DFT results

Formula; System; Method; Remark; Core-level C 1s binding-energy shift (relative to C bonded to 3 H and O in gaseous SiMe3(OMe)) [eV]
α-cristobalite SiO2(101) surface with 4.9 single silanol groups per nm²; "C atom (in a molecule with no bond to the surface; bonded to 3 H and O) of intact adsorbed SiMe3(OMe), areal coverage of 0.61 per square nanometer"; HSE06 ΔSCF on r2SCAN+rVV10 geometries; not checked against measurements; -0.06